Relaxed structures from a DFT study of one impact of a neutral 50 eV Ar atom on chlorinated monoclinic HfO2(-111), with 2.3 terminal Cl and 6.9 bridging Cl per nm²; incident along the normal, on a line that passes 0.48 Å from Cl 1.1 Å above the top and 1.72 Å from Hf 0.6 Å below the top

They can include metastable forms, forms that only their symmetry keeps from distorting, and reference structures, such as a clean host or a free molecule. Many lattices were held, and may come from another functional. Learned potentials proposed many of the starting structures, and made any amorphous part.

A slab after an impact (48 Cl, 72 Hf and 120 O atoms), relaxed in r2SCAN with the first 84 atoms held:
240
Lattice="6.9255 11.0328 0 -16.8154 11.0328 0 0 0 25.3" pbc="T T F"
Cl -1.092 5.788 2.001
Cl -6.699 9.465 2
Cl 5.171 9.465 2
Cl -12.304 13.142 2
Cl -0.433 13.142 2
Cl -6.037 16.821 2.001
Cl -0.351 2.509 2.469
Cl -5.957 6.187 2.468
Cl -11.561 9.863 2.469
Cl 0.31 9.863 2.469
Cl -5.296 13.542 2.469
Cl -10.902 17.22 2.468
Cl -3.926 3.608 2.684
Cl -9.531 7.286 2.684
Cl 2.34 7.286 2.684
Cl -15.136 10.963 2.684
Cl -3.265 10.963 2.684
Cl -8.871 14.641 2.684
Cl 2.283 4.305 2.99
Cl -3.322 7.982 2.99
Cl -8.927 11.66 2.99
Cl 2.943 11.66 2.99
Cl -2.662 15.338 2.99
Cl -8.267 19.015 2.99
Hf -2.276 2.335 4.177
Hf -7.881 6.012 4.177
O -0.821 7.824 4.192
Hf -13.487 9.69 4.177
Hf -1.616 9.69 4.177
O -6.426 11.501 4.192
O 5.445 11.501 4.192
Hf -7.221 13.368 4.177
O -12.03 15.179 4.191
O -0.16 15.179 4.191
Hf -12.826 17.045 4.177
O -5.766 18.857 4.192
Hf -1.853 6.087 4.281
Hf -7.458 9.765 4.281
Hf 4.412 9.765 4.281
Hf -13.063 13.442 4.281
Hf -1.193 13.442 4.281
Hf -6.798 17.12 4.281
O -1.466 4.158 4.473
O -7.071 7.835 4.473
O 4.799 7.835 4.473
O -12.676 11.513 4.472
O -0.806 11.513 4.472
O -6.411 15.19 4.473
Hf 0.519 3.752 4.666
Hf -5.086 7.429 4.666
Hf -10.691 11.107 4.667
Hf 1.179 11.107 4.667
Hf -4.426 14.784 4.666
Hf -10.031 18.462 4.666
O -3.825 5.729 4.76
O -9.43 9.406 4.759
O 2.44 9.406 4.759
O -15.035 13.083 4.759
O -3.165 13.083 4.759
O -8.77 16.761 4.76
Hf -5.153 4.098 4.874
Hf -10.759 7.775 4.874
Hf 1.112 7.775 4.874
Hf -16.364 11.453 4.874
Hf -4.493 11.453 4.874
Hf -10.098 15.131 4.874
O 0.29 5.77 5.121
O -5.314 9.447 5.121
O -10.92 13.125 5.122
O 0.951 13.125 5.122
O -4.655 16.803 5.121
O -10.259 20.48 5.121
O -0.585 2.196 5.509
O -6.19 5.873 5.509
O -11.795 9.551 5.509
O 0.076 9.551 5.509
O -5.53 13.229 5.509
O -11.135 16.906 5.509
O -3.488 2.891 5.671
O -9.093 6.569 5.671
O 2.777 6.569 5.671
O -14.698 10.246 5.671
O -2.827 10.246 5.671
O -8.433 13.924 5.671
O -1.863 6.587 6.412
O 4.433 10.249 6.394
O -7.45 10.253 6.415
O -13.059 13.935 6.399
O -1.19 13.948 6.403
O -6.793 17.631 6.389
O 1.673 11.253 6.735
O 1.005 3.867 6.761
O -4.565 7.527 6.776
O -10.172 11.227 6.762
O -3.928 14.901 6.762
O -9.518 18.595 6.774
O -5.361 3.955 6.999
O -10.967 7.641 6.99
O 0.885 7.658 6.987
O -16.576 11.338 6.999
O -4.719 11.309 7.001
O -10.296 14.98 6.992
Hf -0.169 5.715 7.288
Hf -5.78 9.376 7.303
Hf -11.366 13.084 7.322
Hf 0.476 13.075 7.295
Hf -5.118 16.743 7.283
Hf -10.673 20.403 7.277
O -0.775 11.447 7.449
O -1.404 4.075 7.513
O -7.008 7.743 7.471
O -12.608 11.466 7.504
O -6.357 15.108 7.478
O -11.919 18.807 7.533
Hf -5.871 5.977 7.644
Hf -11.465 9.678 7.635
Hf 0.363 9.687 7.61
Hf -5.222 13.342 7.637
Hf -0.254 2.319 7.651
Hf -3.33 3.444 7.691
Hf -8.948 7.138 7.682
Hf 2.943 7.197 7.657
Hf -14.532 10.841 7.686
Hf -2.698 10.816 7.69
Hf -8.285 14.494 7.699
Hf -10.818 16.972 7.665
O -2.184 1.677 7.834
O -7.798 5.352 7.831
O -1.553 9.038 7.839
O -13.387 9.071 7.828
O -7.151 12.711 7.835
O -12.811 16.432 7.755
Hf 3.463 11.097 7.942
Hf -2.77 7.39 8.028
Hf -8.384 11.081 8.024
Hf -13.964 14.797 7.973
Hf -2.132 14.766 8.006
Hf -7.706 18.453 8.002
O -9.455 9.16 8.318
O 2.38 9.247 8.256
O -3.189 12.841 8.31
O -8.718 16.545 8.284
O -3.824 5.442 8.354
O -15.056 12.881 8.362
O 1.607 5.608 8.483
O -3.31 16.601 8.527
O -8.857 20.343 8.517
O -3.973 9.224 8.569
O -9.602 12.909 8.594
O 2.293 12.914 8.551
O -1.075 6.519 8.927
O -6.694 10.193 8.915
O 5.148 10.253 8.875
O -0.449 13.884 8.914
O -12.274 14.002 8.897
O -6.014 17.58 8.875
O -10.904 16.692 9.606
O -5.727 6.495 9.678
O 3.13 7.381 9.703
O -11.316 10.258 9.674
O 0.494 10.288 9.666
O -5.108 13.859 9.671
O -0.147 2.802 9.757
O -2.961 3.453 9.83
O -8.601 7.239 9.775
O -2.373 10.928 9.788
O -14.234 10.972 9.814
O -8.074 14.569 9.803
O 3.068 10.991 10.15
O -3.221 7.287 10.217
O -8.83 10.974 10.196
O -2.607 14.694 10.186
O -14.366 14.865 10.181
O -8.161 18.358 10.154
Hf -9.661 8.999 10.448
Hf 2.128 9.065 10.39
Hf -3.421 12.696 10.44
Hf -9.098 16.318 10.405
Cl -10.717 19.229 10.413
Hf -4.035 5.288 10.461
Hf 2.089 5.846 10.486
O -11.002 7.381 10.473
Hf -15.212 12.723 10.475
O -5.374 3.675 10.575
O 0.821 7.461 10.641
Hf -3.492 9.353 10.611
O -16.609 11.075 10.625
O -4.741 11.061 10.582
Hf 2.805 13.004 10.618
Hf -2.833 16.723 10.596
Hf -8.435 20.415 10.639
Hf -9.126 12.983 10.683
O -13.378 8.995 10.824
O -7.773 5.263 10.851
O -1.515 8.947 10.854
Hf 5.129 10.536 10.891
O -7.129 12.627 10.877
O -10.358 14.627 10.899
Hf -0.453 14.375 11.039
Hf -6.075 18.07 10.99
Hf -1.156 7.003 11.08
Hf -6.721 10.696 11.053
O -13.229 12.799 11.086
Hf -12.354 14.675 11.062
O -7.059 16.306 11.061
O -2.175 1.444 11.213
O -2.105 5.205 11.198
Hf -6.954 7.079 11.178
O -7.746 8.944 11.197
Hf -12.527 10.834 11.165
Hf -0.731 10.777 11.202
O -1.506 12.649 11.201
Hf -6.326 14.46 11.19
Hf -1.339 3.332 11.287
O -12.985 16.785 11.57
O 3.74 9.003 11.653
Cl 0.493 5.22 12.325
Cl -5.217 8.76 12.297
Cl 1.063 12.434 12.299
Cl -4.582 16.212 12.31
Cl -10.726 12.225 12.429
Hf -12.145 18.405 12.445
Cl -5.269 5.796 12.639
Cl -10.996 9.317 12.618
Cl -4.592 13.226 12.637
Cl 0.437 2.22 12.716
Cl 0.9 9.475 12.676
Cl -14.481 10.655 12.816
Cl -10.008 17.171 12.772
Cl -8.862 6.879 12.855
Cl -2.633 10.57 12.874
Cl -8.14 14.287 12.927
Cl -3.282 3.231 12.955
Cl -10.751 20.646 13.174
Cl -6.893 18.387 13.265
Cl -1.872 7.29 13.361
Cl -7.321 10.988 13.373
Cl -12.69 14.59 13.433
Cl -1.051 14.668 13.363
Cl 3.647 7.28 14.507
